Crystal & Space group & Theory & Be K-edge XLD [Mb] & BSE core-exciton binding energy of the first Be K-edge peak [eV] \\
\hline
Na2BeH4 & Fddd & BSE on r2SCAN & 7 & 1.9 \\
BeN$_{2}$O$_{6}$ & I$\bar{4}$2d & BSE on r2SCAN & 15.900 & 3.3 \\
BeCH4Br2 & Aem2 & BSE on r2SCAN & 10.700 & 3.2 \\